ThPt in Cmcm, (010) surface | GGA-PBE | surface energy per unit area: 1.12 J m⁻²
(101) K2Sr2Ta3O10 surface in I4/mmm | r²SCAN | surface energy per unit area: 1.12 J m⁻²
(11-21) CsTaSe3 surface in P6_3/mmc | GGA-PBE (remark: perhaps lowered by a distortion) | surface energy per unit area: 0.11 J m⁻²
(011) Th2Ru2Al surface in Immm | r²SCAN | surface energy per unit area: 1.27 J m⁻²
(100) AcPt2Si2 surface in P4/nmm | r²SCAN | surface energy per unit area: 1.16 J m⁻²
(10-10) Ba3ScTe2Se3 surface in P6_3/mcm | r2SCAN+rVV10 | surface energy per unit area: 0.51 J m⁻²
(10-12) LiRaPt2Al2 surface in P6_3/mmc | r2SCAN+rVV10 | surface energy per unit area: 1.00 J m⁻²
(201) AcSBr surface in Pnma | r2SCAN+rVV10 | surface energy per unit area: 0.62 J m⁻²
(0001) Tl2MgS2 surface in P-3m1 | r2SCAN+rVV10 | surface energy per unit area: 0.16 J m⁻²
Na2PtGa in F-43m, (111) surface | r2SCAN+rVV10 | surface energy per unit area: 0.28 J m⁻²
(100) AuGa2 surface in Fm-3m | GGA-PBE | surface energy per unit area: 0.69 J m⁻²
(0001) mercury dichloride surface in P-3m1 | rev-vdW-DF2 | surface energy per unit area: 0.10 J m⁻²